MACE-MPA-0 (machine-learned potential) predicts that Ag4CuNiSn2 (space group Pmm2) (remark: without LO-TO splitting) has a highest-frequency Γ mode without LO–TO splitting of 160 cm^-1.

SevenNet-l3i5 (machine-learned potential) predicts that NbSeF2 (space group P4/mmm) (remark: without LO-TO splitting) has a highest-frequency Γ mode without LO–TO splitting of 474 cm^-1.